{"compound": "InBPSb", "space_group": "P3m1, No. 156", "method": "PBE0@PBE", "calculated electronic band gap [eV]": 1.43}
{"compound": "Ga3Al3As2PSb3", "space_group": "P31m, No. 157", "method": "PBE", "calculated electronic band gap [eV]": 0.17}
{"compound": "ScInAlN3", "space_group": "P3m1", "method": "SCAN", "calculated electronic band gap [eV]": 2.12}
{"compound": "full-Heusler Co2ZrGa", "space_group": "Fm-3m", "method": "PBEsol", "calculated electronic band gap [eV]": 0.00}